{"compound": "SbTe2", "space_group": "C2/m", "method": "r2SCAN+rVV10", "rigidity modulus [GPa]": 10, "Young's modulus E [GPa]": 27}
{"compound": "Li9O4", "space_group": "P-31m", "system": "element: O", "method": "harmonic phonons in HSE06 (as a correction to r2SCAN's)", "HSE06 rms displacement of O along one axis at 0 K [angstrom]": 0.0562, "HSE06 rms displacement of O along one axis at 298 K [angstrom]": 0.076}
{"compound": "Al1 F6 Li1 Mg1", "space_group": "P312", "system": "temperature: 300", "method": "Boltzmann equation in r2SCAN", "r²SCAN-calculated mean κph at 300 K [W/(m K)]": 7.9, "lattice contribution to the thermal conductivity along the least conducting axis at 300 K, calculated by solving the BTE with the r²SCAN functional [W/(m K)]": 7.73, "κph anisotropy ratio (max/min, 300 K, r2SCAN-BTE)": 1.05, "r2SCAN Boltzmann-equation mean phonon linewidth relative to frequency at 300 K [%]": 1.80, "fraction of the phonon thermal conductivity carried by interband tunneling at 300 K (r2SCAN BTE) [%]": 6.00}
{"compound": "Bi2 O12 Pb1 Si3 Te1", "space_group": "P2₁3", "method": "r²SCAN", "atomic volume [Å³ per atom]": 14.3}
{"compound": "N4 Ta1 Ti2 W1", "space_group": "P-6m2", "method": "r²SCAN", "mass density [g/cm³]": 10.62, "cohesive energy [eV per atom]": 6.86, "total DOS at the Fermi energy [per eV per atom]": 0.345}
{"compound": "Al1 Fe2 Ge2", "space_group": "P-4c2", "method": "r²SCAN", "E_f [eV per atom]": 0.10}
{"compound": "As2 Cu1 Ga3 Se2", "space_group": "P-4m2", "method": "r²SCAN", "rigidity modulus [GPa]": 39, "Young's modulus E [GPa]": 98}
{"compound": "GaAlBi2", "space_group": "I-42d", "system": "gap: HSE06, wavelength: 365, period: 100, width: 30, height: 150", "method": "an index that was given by hand", "remark": "with an index that was given by hand", "optical transmission through the wire-grid polarizer (WGP) at 365 nm [%]": 58, "film refractive index at 365 nm": 4.01, "extinction coefficient k of the film at 365 nm": 2.47}
{"compound": "Ac2HPO2", "space_group": "Imm2", "method": "r2SCAN+D4", "atomic volume [Å³ per atom]": 19.0}
{"compound": "B1 Be1 C1 Ca1 N1", "space_group": "Fmmm", "method": "r²SCAN", "atomic volume [Å³ per atom]": 10.6}
{"compound": "MnBeB3", "space_group": "P21/m", "system": "(101) surface, no spin", "method": "r²SCAN", "surface energy [J m-2]": 2.52}
{"compound": "Bi4As4O11S", "space_group": "P1", "method": "r2SCAN+D4", "mass density [g/cm³]": 6.89, "E_hull (compound itself excluded from the hull) [meV atom⁻¹]": 35}